First-principles data

r2SCAN+rVV10 gives monoclinic SnNbPt₂Se₈ [P2/m] a K_0 of 37 GPa.